Computed values

Crystal, Space group, System, Theory, Result, observed
tetragonal Si₂C, "I-4m2, No. 119", -, DFT (PBEsol), cell volume per atom 12.8 A^3/atom, -
monoclinic SrLuO₄, "Cm, No. 8", -, HSE06 hybrid DFT, cell volume per atom 14.8 A^3/atom, -
orthorhombic SrGa₂O₄, "Pnma, No. 62", in the unit cell of SrAl₂O₄, r2SCAN+D3(BJ)-ATM, calculated energy band gap 4.54 eV, unstrained SrGa2O4 (phase not stated): optical gap 4.7 eV (optical absorption)
Sr4GeTe5, I4/mmm, -, DFT (PBEsol), B0 38 GPa, -
hexagonal WN, "P-6m2, No. 187", [1-100]–[11-20] shear strain: +3.6%, r2SCAN meta-GGA, minimum optical phonon frequency ω_min at the Γ point (imaginary modes negative) 450.1 cm-1, -
orthorhombic LaGeN₂F, "Cmcm, No. 63", -1.6% [100] uniaxial strain, HSE06 hybrid DFT, unit-cell parameter a 3.651 Å; b 11.02 Å; lattice constant c 7.775 Å; D_calc 5.491 g/cm^3; mean distance to the closest neighbouring atom 2.033 Å; minimum first-shell distance around F 2.568 Å, -
rhombohedral SrMgIrGa, "R3m, No. 160", -, HSE06 hybrid DFT, enthalpy of formation -0.42 eV/atom, -
trigonal Sc₂S, "P-3m1, No. 164", -, HSE06 hybrid DFT, enthalpy of formation -1.37 eV/atom, -